| Compound | Space group | System | Theory | Remark | Result |
|---|---|---|---|---|---|
| RhIr2Mg3 | P4/mmm | - | MACE-MPA-0 (machine-learned potential) | - | volume 15 Å³/atom |
| La<sub>4</sub>Pt<sub>4</sub>Bi<sub>3</sub>Sb | Imm2 | - | LDA | doubtful: it includes the strain energy of another functional's geometry | enthalpy of formation -1.0 eV atom⁻¹ |
| magnesium dioxide | Pa-3 | - | HSE06 | without LO-TO splitting | highest phonon wavenumber at q = 0 (without LO–TO splitting) 982 cm^-1 |
| Ba<sub>2</sub>HfTaO<sub>6</sub> | Fm-3m | - | PBEsol | - | enthalpy of formation -3.2 eV atom⁻¹ |
| Mg4Bi2O | I4/mmm | - | r2SCAN+rVV10 | - | volume 20 Å³/atom |
| Ti<sub>3</sub>Rh | Pm-3n | - | HSE06 | - | calculated E<sub>gap</sub> 0.0 eV |
| Ti<sub>2</sub>TaCu<sub>3</sub> | P2/m | constrained to the Ti<sub>2</sub>TaAl<sub>3</sub> lattice | HSE06 | - | calculated E<sub>gap</sub> 0.0 eV |
| BaMgAu<sub>2</sub>Ga | I-4m2 | - | HSE06 | - | volume 24 Å³/atom |